Computed values

CdGeN2 (space group I-42d) was studied in HSE, where its calculated band gap equals 2.02 eV.
Hf₃BN₂ (space group P-3m1) was studied in r²SCAN, where its volume equals 12.4 Å³ per atom.